First-principles data

TlScS2 (11-20) surface in P3m1
functional: r²SCAN+rVV10
remark: perhaps lowered by a distortion
surface energy: 0.61 J/m2